Calculated properties

| Formula | Space group | System | Method | Remark | Result |
|---|---|---|---|---|---|
| In2PSb | R-3m | - | PBEsol | - | density of states within about 0.2 eV of the Fermi level 0.468 states/eV per atom; mean Fermi velocity 8.113 10⁵ m/s |
| Ti | Fm-3m | (111) surface, 19.0 Å film | PBEsol | - | density of states within about 0.2 eV of the Fermi level 1.828 states/eV per atom |
| MnAlGe | - | (100) film, about 8 Å thick, with Fe for the outermost Mn | r2SCAN | - | density of states within about 0.2 eV of the Fermi level 0.457 states/eV per atom; spin polarisation near the Fermi level -32.99 %; largest spin moment on one atom 2.723 μB |
| TaWS₄ (tantalum tungsten sulfide) | C2/m | two-dimensional crystal, 1 layer | PBE | - | density of states within about 0.2 eV of the Fermi level 0.419 states/eV per atom |
| iron monoaluminide | - | (110)-cut slab, about 8 Å thick, with V for the outermost Al | LDA | doubtful | density of states within about 0.2 eV of the Fermi level 0.880 states/eV per atom; spin polarisation near the Fermi level -10.94 %; largest spin moment on one atom 1.519 μB |
| TiTaCoAl₃ intermetallic | Amm2 | - | LDA | - | density of states within about 0.2 eV of the Fermi level 0.789 states/eV per atom; largest spin moment on one atom 0.000 μB |
| RhCo intermetallic | R3̄m | (101̄1) face, 9.0 Å film | LDA | - | density of states within about 0.2 eV of the Fermi level 1.545 states/eV per atom; spin polarisation near the Fermi level -17.27 %; largest spin moment on one atom 1.655 μB |
| NiCuAl₂ intermetallic | P4/mmm | - | optB86b-vdW | - | density of states within about 0.2 eV of the Fermi level 0.237 states/eV per atom; mean Fermi velocity 9.045 10⁵ m/s |
| indium antimonide | Pmmn | - | LDA | doubtful | density of states within about 0.2 eV of the Fermi level 0.580 states/eV per atom; mean Fermi velocity 8.865 10⁵ m/s |
| hexagonal close-packed nickel | - | (0001) face, 10.2 Å film | PBE | - | density of states within about 0.2 eV of the Fermi level 2.033 states/eV per atom; spin polarisation near the Fermi level -83.02 %; largest spin moment on one atom 0.711 μB |
| ZrTiC₂ (zirconium titanium carbide) | R3̄m | (112̄0) face, 4.8 Å film | r2SCAN | - | density of states within about 0.2 eV of the Fermi level 0.444 states/eV per atom |
| cobalt monoboride | - | (010)-cut slab, about 11 Å thick, with P for the outermost B | rSCAN | - | density of states within about 0.2 eV of the Fermi level 0.696 states/eV per atom |